First-principles data

With LDA on r2SCAN+rVV10 geometries, we obtain for a shorted metal-ferroelectric-metal structure of Pca2_1 Hf0.5Zr0.5O2(001) with O-terminated IrO2(100) as top and bottom electrodes (8 cation planes thick, ordered alloy, rutile IrO2 strained to fit the film, abrupt single-domain model, polarization counted from cubic fluorite, with 1/2 O removed for each outermost cation at its top interface) (remark: not checked against measurements; an electrode reconstructed; such voltages were far off in lab checks, mostly with the wrong sign) a built-in potential V_bi (n-type Schottky barrier at the top electrode minus that at the bottom, at D = 0) of -0.70 V.
With LDA on r2SCAN+rVV10 geometries, we obtain for a shorted metal-ferroelectric-metal structure of Pca2_1 ZrO2(001) with Ti-terminated TiN(111) as top and bottom electrodes (8 cation planes thick, rock-salt TiN strained to fit the film, abrupt single-domain model, polarization counted from cubic fluorite, with 1/2 O removed and 1/2 N added for each outermost cation at its top interface) (remark: not checked against measurements; a band edge is near the Fermi level in r2SCAN+rVV10, so carriers may spill into the film; electrons in the film probably pin an interface's barrier; such voltages were far off in lab checks, mostly with the wrong sign) a built-in potential V_bi (n-type Schottky barrier at the top electrode minus that at the bottom, at D = 0) of 0.03 V.
Calculations on a short-circuited capacitor of wurtzite Al0.67Sc0.33N (0001) between a W(110) bottom electrode and an Al(111) top electrode (8 cation planes thick, ordered alloy with zigzag chains of the rarer cation, bcc W and fcc Al strained to fit the film, abrupt single-domain model) with RPBE on r2SCAN+rVV10 geometries (remark: not checked against measurements; an electrode reconstructed; such voltages were far off in lab checks, mostly with the wrong sign) yield a built-in potential V_bi (n-type Schottky barrier at the top electrode minus that at the bottom, at D = 0) of -0.12 V.
With TASK on r2SCAN+rVV10 geometries, we obtain for a zero-bias MIM junction of FE Hf0.5Zr0.5O2(001) (Pca2_1) with W(110) on both sides (8 cation planes thick, ordered alloy, bcc W strained to fit the film, abrupt single-domain model, polarization counted from cubic fluorite, with Sc in place of all the outermost cations and 1/2 O removed for each outermost cation at its top interface) (remark: not checked against measurements; such voltages were far off in lab checks, mostly with the wrong sign) a built-in potential V_bi (n-type Schottky barrier at the top electrode minus that at the bottom, at D = 0) of -0.18 V.